First-principles data

We ran PBEsol on the WTa₆(10-10) surface [R-3] and found that its specific surface energy is 2.94 J/m2.
When the GaPd₃Li₄(411) surface [Im-3m] is calculated with r2SCAN, the specific surface energy is 0.83 J/m2.
We ran r2SCAN+rVV10 on CO [Pnma] and found that its volumetric mass density is 1.16 g/cc, its energy relative to the most stable decomposition products is 691 meV per atom and its E_coh is 5.63 eV per atom. Experimentally, CO (solid) has a density of 1030 kg/m³ (solid cryogen).
We ran r2SCAN on MgSnAs₂O₈ [C2/m] and found that its volume is 12.3 Å^3/atom.